DFT results

Crystal, System, Method, Remark, Mean bond length in cation layer 7 (counted from the polarization's positive face) [Å], Mean bond length in cation layer 8 (counted from the polarization's positive face) [Å]
"freestanding (101)-oriented HfO2 thin film 8 cation layers thick, cut from the ferroelectric orthorhombic Pca2_1 phase", "polar axis c, with 3 H2O taken up on each face and 1 × (H⁺ taken off on the positive face and H⁺ added on the negative face) per 36 Å² cell", r2SCAN+rVV10, not checked against measurements, 2.133, 2.111
"freestanding (011)-oriented ZrO2 thin film 8 cation layers thick, cut from the ferroelectric orthorhombic Pca2_1 phase", "polar axis c, with 1 × (O replaced by 2 Cl) on each face per 38 Å² cell, faces named by its polarization as cut", r2SCAN+rVV10, "not checked against measurements; the film left that phase as it relaxed, and what it became depends on the search", 2.180, 2.165
"freestanding (001)-oriented Hf0.5Zr0.5O2 thin film 8 cation layers thick, cut from the ferroelectric orthorhombic Pca2_1 phase", "polar axis c, Hf and Zr in alternate planes, in-plane lattice relaxed, with areas as cut, bare, faces named by its polarization as cut", r2SCAN+rVV10, "not checked against measurements; the film left that phase as it relaxed, and what it became depends on the search", 2.112, 2.070